DFT results

Q: What does BEEF-vdW give for CoZrHfSi2 in C2/m (remark: doubtful: it includes the strain energy of another functional's geometry)?
A: The formation energy is -0.86 eV/atom.

Task: estimate the r²SCAN+SOC result for IrLa in P63/mmc.
Answer: formation energy -0.76 eV/atom

Q: What does rVV10 give for Pt2SnSTe3Se2 in Cm (remark: doubtful: it relaxed to a cell whose proportions differ from the given one's by over 8%)?
A: The formation energy is -0.28 eV/atom.

Task: estimate the HSE06 result for CrSrBaO4 in P21/m.
Answer: formation energy -2.55 eV/atom

Q: What does PET-MAD-S 1.6 (machine-learned potential) give for ordered RbNa0.5Li0.5CuAs in Pm?
A: The formation energy is -0.46 eV/atom.

Task: estimate the LDA result for a freestanding sheet of CaSb2F12 in C2 (1 monolayer) (remark: doubtful: it includes the strain energy of another functional's geometry).
Answer: formation energy -2.58 eV/atom

Task: estimate the HSE06 result for Sn3AgPd5 in P63/mcm (remark: doubtful: it includes the strain energy of another functional's geometry).
Answer: formation energy -0.63 eV/atom

Q: What does HSE06+D3(BJ) give for a sheet of ZrSnSe4 in Cmc21 (1 layer) (remark: doubtful: it includes the strain energy of another functional's geometry)?
A: The formation energy is -0.83 eV/atom.

Q: What does rSCAN give for ordered Cu2Si0.5Ge0.5Te3 in Cm (remark: doubtful: it includes the strain energy of another functional's geometry)?
A: The formation energy is -0.12 eV/atom.

Task: estimate the r²SCAN+SOC result for Ta4WMo in P4/mmm.
Answer: formation energy -0.12 eV/atom

Task: estimate the OFR2 result for AlW2V3 in P4/mmm (remark: doubtful: it includes the strain energy of another functional's geometry).
Answer: formation energy -0.14 eV/atom

Q: What does r²SCAN give for CsYMnBr6 in P312?
A: The formation energy is -1.98 eV/atom.

Q: What does PBEsol give for PtCoSi2 in P21?
A: The formation energy is -0.53 eV/atom.

Task: estimate the HSE06 result for NiPdCaP2 in I-4m2 (remark: doubtful: it includes the strain energy of another functional's geometry).
Answer: formation energy -0.89 eV/atom

Task: estimate the TM result for SnZr4 in Imma (remark: doubtful: it includes the strain energy of another functional's geometry).
Answer: formation energy -0.30 eV/atom

Task: estimate the LDA result for Sn3Cu2 in P63/mmc (remark: doubtful: it includes the strain energy of another functional's geometry).
Answer: formation energy -0.01 eV/atom

Task: estimate the PBEsol result for SnPt4Pd4 in I4/mmm.
Answer: formation energy -0.20 eV/atom

Task: estimate the PBEsol result for Li2TeF6 in P312.
Answer: formation energy -2.45 eV/atom

Q: What does WC give for Nb6AlSi2C3 in Cmcm (remark: doubtful: it includes the strain energy of another functional's geometry)?
A: The formation energy is -0.61 eV/atom.

Task: estimate the r²SCAN result for CoNi2Sn4 in R-3m.
Answer: formation energy -0.06 eV/atom

Q: What does PBEsol give for Zn4Sc2MgCa in R-3m?
A: The formation energy is -0.24 eV/atom.

Q: What does r²SCAN+D4 give for B8As3P5 in Cm (remark: doubtful: it includes the strain energy of another functional's geometry)?
A: The formation energy is -0.34 eV/atom.

Task: estimate the SevenNet-l3i5 (machine-learned potential) result for ScYMg in P4/nmm.
Answer: formation energy 0.00 eV/atom

Q: What does PET-OMAD-S (machine-learned potential) give for Hf2Rh6C in Fm-3m?
A: The formation energy is -0.76 eV/atom.

Q: What does LDA give for Ba2IrZnN in P4/mmm (remark: doubtful: it includes the strain energy of another functional's geometry)?
A: The formation energy is -0.54 eV/atom.

Q: What does PET-OMat-S (machine-learned potential) give for Bi2Sb2Ga2Te9 in C2/m (remark: doubtful: it includes the strain energy of another functional's geometry)?
A: The formation energy is -0.16 eV/atom.

Task: estimate the SCAN+rVV10 result for ordered MgSe0.5Te0.5 in I-42d.
Answer: formation energy -1.19 eV/atom

Task: estimate the r²SCAN result for GaAl5As4Sb2 in P2.
Answer: formation energy -0.46 eV/atom

Q: What does vdW-DF-C09 give for Ga2In3Mg4 in C2/m (remark: doubtful: it includes the strain energy of another functional's geometry)?
A: The formation energy is -0.09 eV/atom.

Q: What does LDA give for CsScMnBr6 in P312 (remark: doubtful: it includes the strain energy of another functional's geometry)?
A: The formation energy is -1.76 eV/atom.

Task: estimate the rVV10 result for Pb2Sn2Au2Sr3 in Cm (remark: doubtful: it includes the strain energy of another functional's geometry).
Answer: formation energy -0.56 eV/atom

Q: What does vdW-DF-C09 give for SnZrO4 in I41md (remark: doubtful: it includes the strain energy of another functional's geometry)?
A: The formation energy is -2.64 eV/atom.